Crystal & Space group & Case & Functional & Remark & Result \\
\hline
Ba3O9TiWZn (10-10) surface & P6_3mc & top layer half a layer of Ba2Zn2, then O, from the bulk band edges & HSE06 hybrid DFT & - & EA 1.1 eV \\
alpha-Al2O3 & - & magnesium-on-aluminum substitution neighboring a carbon-on-aluminum substitution (Mg_Al–C_Al) & PBE0 & - & (2+/3+) CTL above the VBM 0.45 eV; (1+/2+) CTL above the VBM 0.95 eV; (0/1+) CTL above the VBM 1.36 eV; (1-/0) CTL above the VBM 5.59 eV; (2-/1-) CTL above the VBM 5.85 eV \\
ordered Mg0.2Zn0.8O & P3m1 & oxygen vacancy (V_O), Wyck. 1b, frac. coords. 1/3 2/3 0.82 & HSE06 hybrid DFT & further charges may be stable & (0/2+) CTL above the VBM 1.57 eV; (0/2+) CTL below the CBM 1.15 eV \\
P2Sr2Zn & Cmc2_1 & phosphorus antisite on the zinc site (P_Zn) & r²SCAN+rVV10 with HSE06 band edges & further charges may be stable & (1+/2+) CTL above the VBM 0.14 eV; (1+/2+) CTL below the CBM 1.40 eV; (0/1+) CTL above the VBM 0.58 eV; (0/1+) CTL below the CBM 0.96 eV; (1-/0) CTL above the VBM 0.62 eV; (1-/0) CTL below the CBM 0.93 eV \\